Simulation summary

Within LDA, ordered Si0.5Sn0.5 [R-3m] is found to have a D(E) averaged from about 0.2 eV below to about 0.2 eV above EF of 0.231 states/eV per atom and a mean magnitude of the group velocity on the Fermi surface of 4.501 10⁵ m/s. Within LDA, elemental silver [R-3m] (remark: doubtful: it includes the strain energy of another functional's geometry) is found to have a structural energy difference ΔE relative to the bcc phase of -33.39 meV atom⁻¹. Within PBEsol, W2GeSiO8 [Pmmm] is found to have a density ρ of 8.173 g/cm^3, an average nearest-neighbor distance of 1.862 angstrom, an a-axis lattice constant of 2.747 angstrom, a b of 6.554 angstrom, a c-axis length of 6.730 angstrom and a ⟨dNN⟩ (W site, 6-fold coordination) of 1.996 angstrom. Within PBE, thortveitite-type magnesium pyroarsenate [C2/m] is found to have a minimum first-shell distance around O of 1.693 angstrom and a longest O–X distance (X = first-shell neighbor) of 1.735 angstrom.